| formula | space group | experimental value | theory | result |
|---|---|---|---|---|
| HfCu2Zn | Fm-3m | - | r2SCAN meta-GGA | magnetic moment 0.00 Bohr magnetons per atom |
| MoTcCoP4 | Cm | - | r2SCAN meta-GGA | mean atomic volume 13.9 Å3/atom |
| BaPbS2 | Pm | - | r2SCAN+rVV10 | effective hole mass mh* along the direction of largest mass 0.60 m₀; energy separation between the highest and second-highest valence bands at the VBM k-point 1.40 eV; minimum energy separation to the next conduction band for states near the CBM 0.63 eV; closest approach in energy of the top valence band to the next lower band around the VBM 1.27 eV; splitting between the spin-up and spin-down conduction band minima 0.00 eV; splitting between the spin-up and spin-down valence band maxima 0.00 eV |
| CrSi2 | I4/mmm | CrSi2 (C40, P6222): density = 4910 kg/m³ | r2SCAN meta-GGA | mass density 5.16 g/cc; energy above the convex hull of competing phases -123 meV atom⁻¹; cohesive energy 4.54 eV atom⁻¹; density of states at the Fermi level 0.05 per eV per atom |